DFT results

At the HSE06 on r²SCAN geometries level, a Ga atom (bonded to 4 O at 1.83 to 1.84 Å) in amorphous ternary oxide containing gallium and zinc in a mole ratio of 2 to 1 (undefected host, quenched structure no. 8) (remark: such values missed their lab check; a learned potential made the glass) shows a NQCC C_Q for Ga-71 of -5.6 MHz.
At the LAK on r²SCAN geometries level, a Ga atom (bonded to 5 O; 3.22 Å from the defect) at interstitial H (charge -1; as H on metal; nearest metals Ga at 1.6 Å, Ga at 1.8 Å, Ga at 2.9 Å, Ga at 3.1 Å and In at 3.2 Å) in amorphous ternary oxide containing indium and gallium in a mole ratio of 1 to 2 (remark: such values missed their lab check; a learned potential made the glass; usually not the lowest form at this charge; includes a lasting rearrangement of the glass) shows a NQCC C_Q for Ga-71 of 9.3 MHz.
At the r²SCAN level, a Ga atom (bonded to 4 O; 2.64 Å from the defect) at interstitial H (charge -1; as a hydroxyl; nearest metals Ga at 2.6 Å, Ga at 2.6 Å, In at 2.6 Å, Ga at 2.6 Å and In at 2.7 Å) in amorphous In-Ga-Zn oxide (In:Ga:Zn = 3:2:1) (remark: such values missed their lab check; a learned potential made the glass; it may ionize in a larger cell; metals trap two of the electrons, and in HSE06 such forms are almost never as stable as charge +1) shows a NQCC C_Q for Ga-71 of -23.4 MHz and a quadrupolar asymmetry parameter η_Q of 0.62.
At the HSE06 on r²SCAN geometries level, a Ga atom (bonded to 4 O; 3.24 Å from the defect) at interstitial H (charge -1; as a hydroxyl; nearest metals Ga at 2.5 Å, In at 2.7 Å, In at 2.8 Å, In at 3.2 Å and Ga at 3.2 Å) in non-crystalline In–Ga–Zn oxide with [In]:[Ga]:[Zn] = 1:4:1 (remark: such values missed their lab check; a learned potential made the glass; metals trap two of the electrons, and in HSE06 such forms are almost never as stable as charge +1) shows a NQCC C_Q for Ga-71 of 23.2 MHz.
According to HSE06 on r²SCAN geometries, a Ga atom (bonded to 5 O; 3.91 Å from the defect) at an O vacancy with one H 2.4 Å away (charge -1; as H on metal; the missing O was bonded to 2 Ga and 1 Zn; the metals nearest to the vacant site are Ga at 1.5 Å, Zn at 1.7 Å, Ga at 2.1 Å, Ga at 2.6 Å and Ga at 2.9 Å) in amorphous ternary oxide containing gallium and zinc in a mole ratio of 5 to 1 (remark: such values missed their lab check; a learned potential made the glass; metals trap two of the electrons) has a NQCC C_Q for Ga-71 of 20.5 MHz.
According to r²SCAN, a Ga atom (bonded to 4 O at 1.83 to 1.93 Å) in amorphous ternary oxide containing indium and gallium in a mole ratio of 3 to 1 (undefected host, quenched structure no. 7) (remark: such values missed their lab check; a learned potential made the glass; the sign means little, as η is near 1) has a NQCC C_Q for Ga-71 of -17.2 MHz and a quadrupolar asymmetry parameter η_Q of 0.96.
At the HSE06 on r²SCAN geometries level, a Ga atom (bonded to 5 O; 3.59 Å from the defect) at an O vacancy with one H 3.6 Å away (charge -1; as H on metal; the missing O was bonded to 2 In, 1 Ga and 1 Zn; the metals nearest to the vacant site are Zn at 1.8 Å, In at 1.8 Å, Zn at 2.5 Å, In at 2.7 Å and In at 3.5 Å) in non-crystalline In–Ga–Zn oxide with [In]:[Ga]:[Zn] = 4:1:1 (remark: such values missed their lab check; a learned potential made the glass; it may ionize in a larger cell; metals trap two of the electrons, and in HSE06 such forms are almost never as stable as charge +1) shows a NQCC C_Q for Ga-71 of 16.1 MHz.
At the HSE06 on r²SCAN geometries level, a Ga atom (bonded to 5 O; 3.56 Å from the defect) at an O vacancy holding one H (charge -1; as H on metal; the missing O was bonded to 2 In and 1 Zn; nearest metals In at 1.8 Å, In at 1.9 Å, Zn at 2.2 Å, Ga at 2.8 Å and Ga at 3.0 Å) in am-InGaZnO₄ (remark: such values missed their lab check; a learned potential made the glass; the structure isn't a minimum in HSE06; it may ionize in a larger cell; metals trap two of the electrons, and in HSE06 such forms are almost never as stable as charge +1) shows a NQCC C_Q for Ga-71 of 14.5 MHz.
At the HSE06 on r²SCAN geometries level, a Ga atom (bonded to 4 O; 3.80 Å from the defect) at an O vacancy (charge +2; the missing O was bonded to 1 In and 2 Ga; nearest metals Ga at 2.1 Å, Ga at 2.3 Å, In at 2.4 Å, Ga at 3.1 Å and Ga at 3.2 Å) in amorphous ternary oxide containing indium and gallium in a mole ratio of 1 to 5 (remark: such values missed their lab check; a learned potential made the glass; includes a lasting rearrangement of the glass) shows a NQCC C_Q for Ga-71 of -24.2 MHz.
According to r²SCAN, a Ga atom (bonded to 5 O at 1.84 to 2.24 Å) in amorphous In-Ga oxide (In:Ga = 1:1) (defect-free, quenched sample 5) (remark: such values missed their lab check; a learned potential made the glass) has a NQCC C_Q for Ga-71 of -16.8 MHz and a quadrupolar asymmetry parameter η_Q of 0.47.
At the HSE06 on r²SCAN geometries level, a Ga atom (bonded to 4 O at 1.84 to 1.87 Å) (the higher in coupling of 2 such) in non-crystalline In–Ga–Zn oxide with [In]:[Ga]:[Zn] = 1:2:1 (undefected host, quenched structure no. 7) (remark: such values missed their lab check; a learned potential made the glass) shows a NQCC C_Q for Ga-71 of 11.7 MHz.
According to r²SCAN, a Ga atom (bonded to 4 O; 3.12 Å from the defect) at an O vacancy holding one H (charge -1; as H on metal; the missing O was bonded to 2 Ga and 1 Zn; nearest metals Ga at 1.4 Å, Ga at 2.0 Å, Zn at 2.0 Å, Ga at 3.3 Å and Ga at 3.5 Å) in amorphous Ga-Zn oxide (Ga:Zn = 1:1) (remark: such values missed their lab check; a learned potential made the glass; metals trap two of the electrons; includes a lasting rearrangement of the glass) has a NQCC C_Q for Ga-71 of 16.3 MHz and a quadrupolar asymmetry parameter η_Q of 0.72.